Computed values

We ran PET-OMAD-S (machine-learned potential) on ordered Ge0.5Sn0.5Se0.375S0.125Te0.5 (Pm) and found that its shear modulus (Hill average) is 20.03 GPa, its Young's modulus (Hill average) is 51.53 GPa, its highest zone-centre vibration of the computed cell is 193.8 cm⁻¹, its energy of mixing from GeSnSTe and GeSnSeTe in the R3m structure is 1.805 meV/atom, its Poisson's ratio (Hill average) is 0.286 and its longitudinal speed of sound in a polycrystal is 3.293 km/s. We ran r2SCAN meta-GGA on Co substituting for Fe in Fe3Ge2 (C2/m) (1 in 18) and found that its lattice constant a is 8.687 Å, its lattice constant b is 5.024 Å, its lattice constant c is 6.926 Å, its mean distance from the doped site to its 11 nearest neighbours is 2.540 Å and its change in volume per atom is 0.022 %. We ran r2SCAN+D3(BJ)-ATM on O-site N (NO) (site 1 of 5) in ordered Cd0.125Zn0.875O (Pmm2) (on 1 of 16 sublattice sites) and found that its theoretical widest gap near the Fermi level is 0.370 eV and its theoretical gap between filled and empty levels is 0.000 eV. We ran DFT (PBEsol) on Sc2VO5 (I-4) and found that its theoretical widest gap near the Fermi level is 2.090 eV and its theoretical gap between filled and empty levels is 0.035 eV. When a sheet of SnAu2F8 (P-1) (2 layers) is calculated with r2SCAN+D3(BJ) (remark: doubtful), the hole mass (harmonic mean over directions) is 5.751 m_e. When Sn-site Al (AlSn) in SnSi2As4 (P-42m) (on 1 of 4 sublattice sites) is calculated with SCAN (remark: doubtful: it includes the strain energy of another functional's geometry), the substitution energy is -0.49 eV. When Te-site I (ITe) in HfSTe (P-3m1) (on 1 of 8 sublattice sites) is calculated with r2SCAN meta-GGA, the density of states within about 0.4 eV of the Fermi level is 0.313 states/eV per atom. When the (101) surface of SrCuAsF (P4/nmm) (11.0 Å film) is calculated with r2SCAN meta-GGA, the density of states within about 0.2 eV of the Fermi level is 0.394 states/eV per atom. We ran r2SCAN meta-GGA on Ge substituting for In (site 2 of 2) in In3AlAs2Sb2 (Amm2) (1 in 12) and found that its lattice constant a is 4.377 Å, its lattice constant b is 8.862 Å, its lattice constant c is 12.41 Å, its mean distance from the doped site to its 4 nearest neighbours is 2.628 Å and its change in volume per atom is -0.479 %. We ran DFT (PBEsol) on ordered Ba0.5Sr0.5LaF5 (I4/mmm) and found that its formation energy is -4.03 eV per atom. When Sr-site Ba (BaSr) in Na2SrO2 (P-3m1) (on 1 of 6 sublattice sites) is calculated with r2SCAN meta-GGA, the substitution energy is 0.50 eV. We ran r2SCAN meta-GGA on Rb2CuAuCl2Br4 (I4/mmm) and found that its lattice constant a is 7.498 Å, its lattice constant c is 10.70 Å, its density is 4.537 g/cm³, its mean distance to the nearest neighbour is 2.650 Å and its shortest distance between two atoms is 2.161 Å. When Fe-site Cd (CdFe) in Rb3FeO3 (C2/m) (on 1 of 4 sublattice sites) is calculated with r2SCAN meta-GGA, the substitution energy is 2.35 eV. When the (010) surface of Cu7Zn2Ga2 (Imm2) (5.4 Å thick layer) is calculated with MS-B86bl (remark: doubtful: it includes the strain energy of another functional's geometry), the surface energy is 1.28 J/m². We ran HSE06 hybrid DFT on C3Sn3Si2 (Cm) and found that its theoretical band gap is 0.85 eV. When the (010) surface of AgCoF4 (Cmmm) (10.9 Å thick layer) is calculated with r2SCAN meta-GGA (remark: not the ground state), the largest spin moment on one atom is 3.126 μB. When the (10-10) surface of CaLa2Te3 (P-3m1) (11.7 Å thick layer) is calculated with DFT (PBEsol), the surface energy is 1.04 J/m². We ran PBEsol+DMFT on a neutral Pt-on-Ti antisite defect (PtTi) in TiPtSTe3 (P3m1) (24-site supercell) and found that its largest lasting moment of a d shell in the paramagnet is 0.256 μB and its largest instantaneous moment of a d shell is 1.504 μB. When N-site P (PN) in AgH4WNS4 (I-4) (on 1 of 4 sublattice sites) is calculated with HSE06+D3(BJ), the theoretical widest gap near the Fermi level is 2.500 eV and the theoretical gap between filled and empty levels is 2.500 eV. When Ba-site Rb (RbBa) in Ba2OsHO6 (Cm) (on 1 of 10 sublattice sites) is calculated with r2SCAN meta-GGA (remark: not the ground state), the theoretical widest gap near the Fermi level is 1.196 eV and the theoretical gap between filled and empty levels is 0.000 eV. We ran r2SCAN meta-GGA on a neutral Ag interstitial in Ag3CuIn8 (P422) (24-atom cell, from the pure elements) and found that its formation energy is 0.77 eV. We ran r2SCAN+SOC on the neutral Mg vacancy (VMg) in Mg2Ga5 (I4/mmm) (28-site supercell) and found that its density of states within about 0.4 eV of the Fermi level is 0.285 states/eV per atom. When the (11-20) surface of Cs2K2HgSb2 (R-3m) (9.1 Å thick layer) is calculated with DFT (PBEsol), the theoretical band gap is 0.56 eV. We ran optB88-vdW on the (110) surface of beta-PbO2 (P42/mnm) (3.5 Å thick layer) and found that its surface energy is 1.04 J/m². When Ga-site Zn (ZnGa) in Zr2PdNiCu2Ga2 (P-4m2) (on 1 of 8 sublattice sites) is calculated with BEEF-vdW, the density of states within about 0.4 eV of the Fermi level is 0.464 states/eV per atom. When In2Ga3P3S3 (Pmm2) is calculated with r2SCAN meta-GGA, the elastic Debye temperature is 309.6 K. We ran r2SCAN meta-GGA on Co substituting for Pt (next to 4 Cu and 8 Pt) in Pt6CuSb (P4/mmm) (1 in 24) and found that its substitution energy is 0.04 eV. When the (010) surface of Ta4Ga2N (Pbam) (14.7 Å thick layer) is calculated with rev-vdW-DF2, the density of states within about 0.2 eV of the Fermi level is 0.529 states/eV per atom. When SnPtO4 (Cmmm) is calculated with HSEsol, the theoretical smallest direct gap is 1.364 eV. When N-site O (ON) (next to 1 Hf and 5 Ti) in ordered Hf0.25Zr0.5Ti1.25N (Pmm2) (on 1 of 12 sublattice sites) is calculated with PBEsol+DMFT, the largest lasting moment of a d shell in the paramagnet is 0.131 μB and the largest instantaneous moment of a d shell is 1.569 μB. We ran DFT (PBEsol) on Sn-site Bi (BiSn) in La5Sn3O (P63/mcm) (on 1 of 12 sublattice sites) and found that its lattice constant a is 9.378 Å, its lattice constant c is 6.596 Å, its mean distance from the doped site to its 13 nearest neighbours is 3.597 Å and its change in volume per atom is 0.103 %. When the (100) surface of Hf2Ni2Au (P4/mbm) (10.4 Å thick layer) is calculated with PET-OMat-S (machine-learned potential), the surface energy is 1.86 J/m².